First-principles data

- luzonite-type Ga0.75Al0.25As, Li incorporated on the Al sublattice (Li(Al)), alloy with ordered site occupancies: hybrid DFT (HSE06) distance between Li and its nearest neighbor As in the -1 charge state 2.41 angstrom, Li dopant offset from the lattice site at q = -1 0.05 angstrom